DFT results

O vacancy with 2 added F atoms near the amorphous La2O3/amorphous SiO2 interface, 0.5 Å into the a-La2O3 from interface 1 | r²SCAN (remark: one site in one model; shallow levels aren't counted) | stable charge state at the a-La2O3 VBM 0.00 e | stable defect charge for the Fermi level at the bottom of the conduction band of amorphous La2O3 -2 e
oxygen vacancy (V_O) close to the interface between amorphous La2O3 and amorphous HfO2, 1.2 Å from interface 1 in a-La2O3, coordinated by 1 Hf and 3 La | HSE (remark: one site in one model; shallow levels aren't counted; includes a wider rearrangement of the stack; a lower structure may be missing) | stable charge state at the a-La2O3 VBM 2 e | stable defect charge for the Fermi level at the bottom of the conduction band of amorphous La2O3 -2 e